First-principles data

C₉H₆N₂O₂S (P1̄, no. 2)
functional: r2SCAN+rVV10
energy separation ΔE to the next valence band: 0.01 eV

Rb₂Na₂BaSb₂ (R3̄m, no. 166)
functional: r2SCAN+rVV10
energy separation ΔE to the next valence band: 0.00 eV